First-principles data

Within AM05, the (110) surface of Ag1 Pd2 Sb1 in No. 225 (slab thickness = 4.6 Å) (remark: doubtful: it includes the strain energy of another functional's geometry) is found to have a surface energy of 0.98 J/m2.